Computed values

AuLa3S6 (P-1), (001) biaxial strain, ε = -2.4% by DFT (r2SCAN) → energy relative to the unstrained cell 9.901 meV/atom, mean in-plane stress, positive in tension -2.574 GPa
In2RaBr6 (R3) by r2SCAN+D3(BJ) → density 4.312 g/cm³, mean distance to the nearest neighbour 2.663 Å, lattice constant a 7.330 Å, lattice constant c 23.21 Å, mean distance from the In site to its 4 nearest neighbours 2.620 Å
alpha-CdSO4 by PET-OMAD-S (machine-learned potential) → bulk modulus 59 GPa
SnSiS4 (I-4) by PET-OMat-S (machine-learned potential) → shear modulus (Hill average) 10.83 GPa, Young's modulus (Hill average) 26.47 GPa, elastic constant C11 31.27 GPa, elastic constant C12 -1.39 GPa, elastic constant C13 15.64 GPa, elastic constant C33 28.89 GPa
AgRbF2 (R-3m) by DFT-LDA → volume 22.1 Å³/atom
GaP2 (Pa-3) by DFT (PBEsol) → calculated band gap 0.00 eV
SrPd2GaP (I4mm) by DFT (PBEsol) → energy of formation -0.84 eV/atom
Al2Ga2BN5 (Imm2) by hybrid DFT (HSE06) → calculated smallest direct gap 4.447 eV
Cu2SiCl6 (R3) by r2SCAN+D3(BJ) → energy of formation -0.92 eV/atom
In6NP5 (P3m1) by DFT (PBEsol) → volume 23.7 Å³/atom
PbAt2 (P6_3mc), +2.4% uniaxial deformation along [11-20], cell otherwise fixed by hybrid DFT (HSE06) → calculated smallest direct gap 2.167 eV
CuRuBa2N (P4/mmm) by DFT-LDA → density of states within about 0.2 eV of the Fermi level 0.383 states/eV per atom